Calculations on an extra Ir atom in amorphous SiO2 (charge +1, mean over cells' lowest sites) with DFT (r2SCAN) (remark: this method missed its lab check; a learned potential made the glass) yield a nearest-neighbour distance from Ir of 2.05 Å.